[revPBE] AgInPCl [P3m1], +3% biaxial strain in the (10-10) plane: lowest optical phonon at the zone centre (negative if imaginary) = 25.73 cm⁻¹
[GLLB-SC] GaAlN₂ [P3m1], biaxially strained by +1% in the (0001) plane: computed smallest direct gap = 4.425 eV
[PBE+D3(BJ)] Hg₃S₂Se [C2], biaxially strained by -1% in the (001) plane: lattice constant a = 7.207 Å, lattice constant b = 4.187 Å, lattice constant c = 19.32 Å, density = 8.485 g/cm³, mean distance to the nearest neighbour = 2.432 Å, shortest distance from S to its first shell of neighbours = 2.398 Å
[rev-vdW-DF2] Sc₄SiO₈ [C2/m], at 1.5 GPa: electron effective mass = 2.40 electron masses
[optB88-vdW] MnZn₃ [Pm3̄m]: density of states within about 0.2 eV of the Fermi level = 0.562 states/eV per atom, mean Fermi velocity = 4.870 10⁵ m/s, spin polarisation near the Fermi level = -21.42 %, largest spin moment on one atom = 2.763 μB; vs observed: MnZn3 (α): ordered moment = 2.5 μB (for Mn, neutron diffraction)
[SevenNet-0 (machine-learned potential)] Al₄AsSb₃ [R3m]: shear modulus (Hill average) = 19.85 GPa, Young's modulus (Hill average) = 52.88 GPa, elastic constant C11 = 79.79 GPa, elastic constant C12 = 38.15 GPa, elastic constant C13 = 36.89 GPa, elastic constant C33 = 88.71 GPa
[BLYP] Pt [Fm3̄m]: bulk modulus = 194 GPa; vs observed: bulk modulus = 277 GPa (fcc)
[r2SCAN meta-GGA] CdI₂, isolated sheet: electron affinity = 3.8 eV